Simulation summary

a missing nitrogen atom with 2 added fluorine atoms near the Al0.25Ga0.75N(0001)/Al2O3 interface (distance from interface 1 1.5 Å, within Al0.25Ga0.75N, (0001) Ga-face in contact with Al2O3) was studied in HSE06 (remark: one site in one model; includes a wider rearrangement of the stack; this method missed its lab check), where its +1/-1 CTL relative to the Al0.25Ga0.75N VBM equals 3.03 eV.

an added Ni atom in a-MgSiO3 (in charge state +1, mean value across supercells) was studied in DD-PBE0 on r²SCAN geometries (remark: not checked against measurements; a learned potential made the glass), where its activation barrier for moving 10 Å from the ground-state site equals 1.80 eV.

the dissociation of adsorbed SiH(CH3)3 into adsorbed Si(CH3)3 and H on F-precovered Mo(110) (10.7 F atoms per nm²) (surface cell area 1.12 nm²) was studied in harmonic transition-state theory on r²SCAN+rVV10//rev-vdW-DF2 (remark: the same calculation in rev-vdW-DF2 missed its lab check on clean surfaces' barriers; the layer rearranges into a higher form than its reference, and a lower one may exist; the layer has a lower arrangement that the search missed; may be too fast, as any rise to the separated fragments isn't counted), where its log10 of the forward rate constant in s⁻¹ at 200 °C equals 10.9, its log10 of the forward rate constant in s⁻¹ at 300 °C equals 11.1 and its log10 of the forward rate constant in s⁻¹ at 400 °C equals 11.2.

One impact of a neutral 50 eV Xe atom on pristine Si(100) in the p(2×2) asymmetric-dimer structure (normal incidence, impact parameter 1.79 Å to a topmost Si and 0.84 Å to a second Si 1.4 Å below the top, T = 0 K) was studied in r2SCAN (remark: not checked against measurements; a longer run might end differently; not converged with the k-mesh; one trajectory, not a mean), where its net reaction energy of the Xe impact, relaxed slab with Xe and all ejecta at rest, against the untouched slab and free projectile equals 10.00 eV.